Within rev-vdW-DF2, cyclo[CCCCHCHCH] adsorbed on Si/Ti-terminated Ti5Si3(0001) (remark: the program warned about an electronic state) is found to have an adsorption-induced work function shift Δφ for a surface area of 1.44 nm² per adsorbate of -0.24 eV and a largest harmonic frequency of the adsorbed species of 3097 cm-1.